Calculated properties

Within GAM, Pb₃La₄GeO₄ (I4mm) is found to have an E_form of -1.8 eV per atom. Ni₂TiP₂ (P-3m1) was studied in r2SCAN, where its E_form equals -0.9 eV per atom. Al₅CoRu₄ (P4/mmm) was studied in PBEsol, where its E_form equals -0.6 eV per atom. Within r2SCAN, CaRuNiO6 (P312) is found to have an E_form of -1.5 eV per atom. BiK₂LiCl₆ (R3) was studied in WC, where its E_form equals -1.7 eV per atom. InZrLiCa (F-43m) was studied in optB88-vdW, where its E_form equals 0.0 eV per atom. Within revTPSS, GaTaO4 (Cmmm) is found to have an E_form of -2.4 eV per atom. LaYAg2Te4 (P21) was studied in r2SCAN+D3(BJ), where its E_form equals -1.1 eV per atom. TiHgCu₂S₄ (I-42m) was studied in PBEsol, where its E_form equals -0.6 eV per atom. HgZn3TeS3 (Cm) was studied in r2SCAN, where its E_form equals -0.7 eV per atom. Within HSE06, AgYOSe (P4/nmm) is found to have an E_form of -2.1 eV per atom. Within r2SCAN, PdCoP (P4/nmm) is found to have an E_form of -0.6 eV per atom. Within PET-OMat-S (machine-learned potential), Pd4Pt2Ge3 (Amm2) is found to have an E_form of -0.5 eV per atom. Within MACE-MPA-0+D3(BJ) (machine-learned potential), BiSb₃Te₄S₂ (Pm) is found to have an E_form of -0.3 eV per atom. Within MS-B86bl, SnSi9 (Imm2) (remark: doubtful: it includes the strain energy of another functional's geometry) is found to have an E_form of 0.1 eV per atom. InTi₂Hf (P4/mmm) was studied in TM, where its E_form equals -0.2 eV per atom.